First-principles data

## Br2CSc2 in R-3m, #166
r2SCAN+rVV10 results
volume: 19.9 Å³/atom